First-principles data

Compound, System, Method, Remark, Core-level Hf 4f7/2 binding-energy shift (relative to Hf bonded to 4 N in gaseous Hf(NEtMe)4) [eV]
"HfO₂(1̄11) (monoclinic, hydroxylated, 2.3 terminal OH nm⁻² + 2.3 bridging OH nm⁻²)", "Hf atom (in C6H16HfN2; bonded to 2 N, and to 3 O of the surface) of the adsorbed product of the step O-H* + O-Hf(NEtMe)3* → (O)2Hf(NEtMe)2* + HNEtMe (earlier: Hf(NEtMe)4 binds at O-H and loses NEtMe as HNEtMe), adsorbate coverage of 0.76 per nm²", HSE06 ΔSCF on r2SCAN+rVV10 geometries, not checked against measurements; the product may have lower forms; less sure for a transition metal in a compound, 0.42